With GAM, we obtain for CuAlS2 (copper aluminium disulphide) (R3m, #160) a median photon energy hν for optical transitions of 6.102 eV.